Calculated properties

formula & space group & system & functional & electron affinity [eV] \\
\hline
BeCN$_{2}$ (1 0 0) surface & I$\bar{4}$m2 & 5.9 Å thick film & MGGAC & 1.36 \\
Fr$_{2}$SnI$_{4}$ & - & thin (100)-oriented layer, thickness ≈ 9 Å, indices referred to the ordered cell & TASK & 2.80 \\
InAl2As3 & Cc & (010) surface, 6.2 Å film & HSE03 & 4.57 \\
ferrous niobate (0 0 1) surface & C2/m & 6.0 Å thick film & r²SCAN+rVV10 & 2.72 \\
Mg$_{2}$SnSiAs$_{4}$ (1 0 0) surface & I$\bar{4}$ & 9.0 Å thick film & hybrid DFT (HSE06) & 3.63 \\
CsHgBiF$_{6}$ (11$\bar{2}$0) surface & P312 & 9.4 Å thick film & DFT (PBEsol) & 3.63 \\
Tl$_{2}$HgBr$_{4}$ (0 0 1) surface & C2/m & 22.2 Å thick film & DFT (LDA) & 3.94 \\
YScN2 & I41/amd & (001) surface, 7.0 Å film & DFT (PBEsol) & 3.05 \\